DFT results

r²SCAN predicts that a neutral Pb interstitial in Pb6SSe3Te2 [C2/m] (36-atom cell, from the pure elements) (remark: doubtful) has an energy of formation of 2.20 eV.
r²SCAN predicts that La(Ba) in Ba1 Eu2 Ni1 O5 [Immm, orthorhombic] (1 in every 4 substituted) (remark: doubtful: it includes the strain energy of another functional's geometry) has a substitution energy E_sub of -1.92 eV.
GGA-PBEsol predicts that Pb(Al) in Al2 Be1 N4 Si1 [I-42m, tetragonal] (1 in every 16 substituted) has a total spin magnetic moment of the cell of 1 μ_B and a maximum local spin moment of 0.148 μ_B.
HSE predicts that CsCdBiBr6 [P312] has a computed E_gap of 4.39 eV.
GGA-PBEsol predicts that Pt3 Si2 Sr1 [P6_3/mmc, hexagonal] has an enthalpy of formation of -0.86 eV/atom.
EAM (force field) gives Co3Pt3Ni2 [Immm] a Voigt–Reuss–Hill shear modulus of 59.16 GPa, an isotropic Young's modulus in the Voigt–Reuss–Hill (VRH) scheme of 162.2 GPa, a ν_VRH of 0.371, a polycrystalline longitudinal sound velocity of 4.397 km/s, an isotropic aggregate VS of 1.990 km/s and a Debye temperature derived from elastic moduli of 290.1 K.
GGA-PBEsol gives a (0 1 0) slab of germanium dioxide (GeO2) [Pna2_1, orthorhombic] (film thickness 14.3 Å) a specific surface energy of 1.47 J/m^2.
r2SCAN+D3(BJ) gives Hg1 O2 Zn1 [R-3m, rhombohedral] an electron effective mass m* of 0.35 m_0.
GGA-PBEsol predicts that Ag1 Mg1 Sc4 [P4/mmm, tetragonal] has a K0 of 59 GPa.
PBEsol+DMFT predicts that a nanosheet of Se4 Te1 V1 [C2/m, monoclinic] (2-layer) has a long-time d-shell moment in the paramagnet (maximum over sites) of 1.431 μ_B, a largest instantaneous d-shell magnetic moment of 2.182 μ_B and a quasi-particle mass in units of the bare band mass of 2.612.
r²SCAN gives Al1 Ga1 Ni1 Ru1 [Pmmm, orthorhombic] an enthalpy of formation of -0.59 eV/atom.
PET-OMAD-S+D3(BJ) (machine-learned potential) predicts that a (0 1 0) slab of As1 Se1 Y1 [Pnma, orthorhombic] (film thickness 7.7 Å) has a specific surface energy of 1.44 J/m^2.
GGA-PBEsol predicts that Cd1 Hf2 Mg2 Zn3 [Fmmm, orthorhombic] has a computed E_gap of 0.00 eV.
GGA-PBEsol gives Ag2 Al3 Ca3 Mg1 Tl6 [F222, orthorhombic] an enthalpy of formation of -0.12 eV/atom.
r²SCAN predicts that neutral Hg(i) in As1 Hg1 Pd5 [P4/mmm, tetragonal] (28 atoms/cell) has a maximum host-atom displacement of 0.159 Å.
HSE gives a (1 1 0) slab of Lu1 Pb2 [I4/mmm, tetragonal] (film thickness 10.9 Å) a work function Φ of 3.88 eV.
HSE gives a (0 0 1) slab of Au2 Cs1 F7 [C2/c, monoclinic] (film thickness 6.3 Å) a specific surface energy of 0.07 J/m^2.
HSE gives Mn(V) in Au1 Pd1 S4 V2 [P-3m1, trigonal] (1 in every 8 substituted) a DOS near EF (about ±0.4 eV) of 0.296 states/eV per atom.
r2SCAN+SOC gives Ca1 Hf2 N4 Sc1 [Imma, orthorhombic] a DOS near EF (about ±0.4 eV) of 0.164 states/eV per atom.
GGA-PBEsol predicts that a (1 0 0) slab of As2 Ni8 Sn1 [P-1, triclinic] (film thickness 4.1 Å) has a specific surface energy of 1.61 J/m^2.
HSE gives Zn substituting for Ni in SrNiO3 [Pm-3m] (1 in 8) (remark: doubtful: the cell isn't fully relaxed) a DOS near EF (about ±0.4 eV) of 0.306 states/eV per atom, a spin polarisation in the vicinity of the Fermi level of 21.65 %, a total spin magnetic moment of the cell of 2.334 μ_B and a maximum local spin moment of 1.077 μ_B.
r2SCAN+rVV10 predicts that Cl3 Rb1 [R-3m, rhombohedral] has an enthalpy of formation of -1.20 eV/atom.
HSE predicts that Ca2 Mg4 Zn1 [R-3m, rhombohedral] has a DOS near EF (about ±0.2 eV) of 0.439 states/eV per atom.
GGA-PBEsol predicts that Sc8SnSiGe2S4 [C2/m] has an enthalpy of formation of -1.34 eV/atom.